Within r²SCAN, monoclinic SrScO(AsO$_4$) [C2/c] (T = 600 K) is found to have a lattice thermal conductivity (a) of 1.8 W/(m K), a lattice thermal conductivity (b) of 1.5 W/(m K) and a lattice thermal conductivity (c) of 1.7 W/(m K).
SrIn2P2 [P63/mmc] (at 600 K) was studied in r²SCAN+rVV10, where its lattice thermal conductivity equals 3.6 W/(m K), its isotopically pure lattice thermal conductivity equals 3.6 W/(m K), its lattice thermal conductivity in 100 nm grains equals 2.4 W/(m K), its lattice thermal diffusivity equals 2.3 mm²/s, its isochoric heat capacity equals 1.56 MJ/(m³ K) and its heat capacity weighted anharmonic linewidth percent of frequency equals 2.8.
Within r²SCAN, monoclinic SrTeO$_3$ [P2$_1$/c] (T = 300 K) is found to have a lattice thermal conductivity (a) of 1.6 W/(m K), a lattice thermal conductivity (b) of 2.2 W/(m K) and a lattice thermal conductivity (c) of 2.1 W/(m K).
Within r²SCAN+rVV10, trigonal Zr$_5$Te$_6$ [P$\bar{3}$m1] (T = 300 K) (remark: metallic, and in good metals electrons carry most of the heat; the lattice part leaves out scattering by electrons, so may be too high) is found to have a lattice thermal conductivity of 1.4 W/(m K), an isotopically pure lattice thermal conductivity of 1.4 W/(m K), a lattice thermal conductivity in 100 nm grains of 1.0 W/(m K), a lattice thermal diffusivity of 0.89 mm²/s, an isochoric heat capacity of 1.54 MJ/(m³ K) and a heat capacity weighted anharmonic linewidth percent of frequency of 2.5.
Within r²SCAN, orthorhombic Cd$_2$OS [Cmc2$_1$] (T = 300 K) is found to have a lattice thermal conductivity (a) of 3.6 W/(m K), a lattice thermal conductivity (b) of 2.5 W/(m K) and a lattice thermal conductivity (c) of 3.2 W/(m K).
trigonal BaSiTeO$_6$ [P312] (T = 300 K) was studied in r²SCAN, where its lattice thermal conductivity equals 8.7 W/(m K), its isotopically pure lattice thermal conductivity equals 8.8 W/(m K), its lattice thermal conductivity in 100 nm grains equals 6.0 W/(m K), its lattice thermal diffusivity equals 4.2 mm²/s, its isochoric heat capacity equals 2.07 MJ/(m³ K) and its heat capacity weighted anharmonic linewidth percent of frequency equals 1.0.
orthorhombic BaSrMnSe$_3$ [Pnma] (T = 300 K) was studied in r²SCAN+rVV10, where its lattice thermal conductivity (a) equals 1.0 W/(m K), its lattice thermal conductivity (b) equals 2.2 W/(m K) and its lattice thermal conductivity (c) equals 1.1 W/(m K).
tetragonal BaSm$_2$PdO$_5$ [P4/mbm] (T = 300 K) was studied in r²SCAN, where its lattice thermal conductivity equals 3.2 W/(m K), its isotopically pure lattice thermal conductivity equals 3.3 W/(m K), its lattice thermal conductivity in 100 nm grains equals 2.6 W/(m K), its lattice thermal diffusivity equals 1.3 mm²/s, its isochoric heat capacity equals 2.40 MJ/(m³ K) and its heat capacity weighted anharmonic linewidth percent of frequency equals 2.8.